DFT results

Within HISS, interstitial O near the interface of amorphous ZrO2 on amorphous SiO2 (0.6 Å into the amorphous ZrO2 from interface 1, bonded to 2 O at charge +2, bonded to 2 Si + 1 Zr at charge -2) (remark: one site in one model; shallow levels aren't counted; includes a wider rearrangement of the stack; the defect moves or rebonds away from this site; its depth differs with its charge) is found to have an equilibrium charge state for EF = E_VBM of a-ZrO2 of 2 e and a thermodynamically stable charge state for EF at the a-ZrO2 CBM of -2 e.